We ran PBEsol on diffusion of the O self-interstitial along the (120) twin boundary in monoclinic HfO2 (q = -2) (remark: the same calculation in r2SCAN missed its lab check; no finite-size charge correction; may depend on the cell's width) and found that its migration barrier in the plane, perpendicular to [001] is 1.43 eV and its lowest-direction migration energy relative to bulk is 0.11 eV.